Calculated properties

RbBaCuC4 (I4mm) by r2SCAN meta-GGA => density 3.25 g cm⁻³, E_hull (compound itself excluded from the hull) 257 meV/atom, cohesive energy of the solid 5.15 eV atom⁻¹
CsNiBr3 (Pm-3m) by r2SCAN+rVV10 => density 5.20 g cm⁻³, E_hull (compound itself excluded from the hull) 77 meV/atom, cohesive energy of the solid 3.23 eV atom⁻¹
Ti(N3)Cl3 (P-1) by r2SCAN+rVV10 => density 2.36 g cm⁻³, E_hull (compound itself excluded from the hull) 262 meV/atom, cohesive energy of the solid 4.24 eV atom⁻¹
Cs2AgCuO4 (Amm2) by r2SCAN+rVV10 => density 4.63 g cm⁻³, E_hull (compound itself excluded from the hull) 10 meV/atom, cohesive energy of the solid 3.50 eV atom⁻¹